Computed values

6-cation-layer unsupported (001) slab of anatase TiO2 (space group I41/amd), 2×2 cell, with 1 × (O replaced by 2 Cl) on each face per 57 Å² cell | r2SCAN+rVV10 (remark: not checked against measurements; these methods wrongly put other TiO2 phases below rutile) | energy relative to the bulk rutile (P42/mnm) phase and free HCl and H2O at 0 K 242.3 meV per cation | bulk energy difference ΔE (parent crystal minus P42/mnm rutile) -4.3 meV per cation